Computed values

[PBEsol] Ba2PtCu in Amm2 (remark: without LO-TO splitting): maximum zone-center phonon frequency (no LO-TO splitting) = 149 cm-1
[PBEsol] Mg2Fe10As3P in C2: total magnetic moment per atom = 1.02 Bohr magnetons per atom
[PBEsol] Fe7Cr6 in R-3m (remark: doubtful): volume per atom = 10.7 Å³/atom
[vdW-DF-cx] Ti2Si2O7 in C2/m: electronic density of states near the Fermi level (within about 0.4 eV) = 0.460 states/eV per atom, spin polarization around the Fermi energy = 74.67 %, maximum spin magnetic moment on a single atom = 0.887 μ_B
[rSCAN] CsFeF6 in R-3m: effective mass of electrons = 2.91 m0
[r2SCAN] Fe2Ni9Pb in P4/mmm, at the lattice parameters of Fe2Ni9Ge: mean NN distance = 2.427 Å, avg. NN distance at the Pb site (12 neighbors) = 2.588 Å
[r2SCAN] GaAl2B2Sb5 in R3m, at 6 GPa: ΔV/V = -7.488 %
[MACE-MPA-0 (machine-learned potential)] Cs2Cu2HfTe4 in C222: lowest zone-center optical phonon frequency (negative if imaginary) = -34.98 cm-1
[r²SCAN+D3(BJ)] TiTe2 in P63mc, at the lattice parameters of ZrTe2 (remark: doubtful: the average over energy may be far from the value at the Fermi level itself, and can even change the other way): electronic density of states near the Fermi level (within about 0.2 eV) = 0.488 states/eV per atom
[HSE06] Li5PSe in P4/mmm: calculated band gap E_g = 2.00 eV
[LDA] Rb2K2AuBr2Cl in P2/m: volume per atom = 33.1 Å³/atom
[r2SCAN] Ti4N3O in Cmmm: calculated band gap E_g = 0.00 eV
[HSE06] Pb3ZnSSe3 in Amm2, at 0.5 GPa: calculated band gap E_g = 0.91 eV
[HSE12s] Pt4Zr4CN in C2/m, at the lattice parameters of Hf4Zr4CN: calculated band gap E_g = 0.00 eV
[EAM (force field)] CoAg4Cu5 in P3m1: volume per atom = 14.3 Å³/atom
[HSE06] SnAl2GeP4 in Amm2, Amm2-type order, 0% pairs of dissimilar atoms (remark: doubtful: it includes the strain energy of another functional's geometry): formation energy = -0.20 eV atom⁻¹
[r2SCAN] L10 AuCu in P4/mmm, (100) in-plane biaxial strain of -3%: electronic density of states near the Fermi level (within about 0.2 eV) = 0.264 states/eV per atom, ⟨v_F⟩ = 11.94 10⁵ m/s, ⟨σ_∥⟩ (tension positive) = -1.380 GPa
[r2SCAN] CdHgOTe in P-4, (001) in-plane biaxial strain of -1.5%: lattice constant a = 5.754 Å, lattice parameter c = 11.80 Å, calculated density = 7.764 g/cm³, mean NN distance = 2.389 Å, shortest bond length from Cd to its first coordination sphere = 2.202 Å, maximum first-shell Cd–neighbour separation r_max = 2.227 Å
[PBEsol] BaCa3Ge4O12 in Pm, -1.2% biaxial strain in the (100) plane: maximum first-shell Ca–neighbour separation r_max = 2.664 Å, out-of-plane strain ε_⊥ for the (100) orientation = 0.762 %
[r²SCAN+D3(BJ)] COS in R3m, at 2 GPa: volume per atom = 17.6 Å³/atom
[HSE06+D3(BJ)] C11H7N in P21: effective mass of electrons = 2.76 m0
[WC] LiAu2F4 in Fd-3m: electronic density of states near the Fermi level (within about 0.4 eV) = 1.359 states/eV per atom
[MS0] Mg2MnIBr5 in Cm, antiferromagnetic order between adjacent (001) planes: calculated band gap E_g = 3.20 eV
[PBEsol] Ba4Zr3O10 in I4/mmm: formation energy = -3.35 eV atom⁻¹
[LDA] Sc2CI2 in R-3m, started as C2/m: volume per atom = 21.8 Å³/atom
[PET-OMAD-S (machine-learned potential)] YPd4Cu2Al in R-3m: formation energy = -0.61 eV atom⁻¹
[PBEsol] PbRhF6 in R-3m: calculated band gap E_g = 0.00 eV
[r²SCAN+rVV10] C10H6O6 in C2/c, at 4.5 GPa: effective mass of electrons = 2.06 m0
[r2SCAN] MnIr2Zn in Fm-3m (remark: not the ground state): total magnetic moment per atom = 0.81 Bohr magnetons per atom
[r2SCAN] Pd3Cu7 in C2/m, ε_[001] = -2.4%, uniaxial: volume per atom = 12.5 Å³/atom
[PBEsol] MnNi2Al in P4/mmm: electronic density of states near the Fermi level (within about 0.2 eV) = 0.512 states/eV per atom, ⟨v_F⟩ = 3.653 10⁵ m/s, spin polarization around the Fermi energy = -36.37 %, modulus of rigidity (Hill average) = 80.04 GPa, E_VRH = 208.6 GPa, maximum spin magnetic moment on a single atom = 3.272 μ_B
[r2SCAN] Mg6SnSiNF in F-43m, ε_[111] = -2.4%, uniaxial: calculated band gap E_g = 0.00 eV